DFT results

LaCu2BiO2Se2 (P4mm), +1.5% biaxial strain in the (100) plane by HSE06 -> cell length c 9.050 Å, mass per unit volume 7.608 g/cm³, average nearest-neighbor distance 2.417 Å, shortest bond length from O to its first coordination sphere 2.293 Å, distance from oxygen to the furthest atom in its first coordination sphere 2.413 Å, strain along the (100) plane normal -0.952 %
tetragonal Ir-Pt compound IrPt4 (I4/m), +2% uniaxial deformation along [110] by r2SCAN -> cell length c 3.883 Å, mass per unit volume 21.35 g/cm³, average nearest-neighbor distance 2.746 Å, shortest bond length from Pt to its first coordination sphere 2.745 Å, distance from platinum to the furthest atom in its first coordination sphere 2.851 Å, average lateral strain -0.740 %